Computed values

MnC2O6 in R-3, sheet, 4 layers
functional: HISS
calculated band-gap energy: 3.90 eV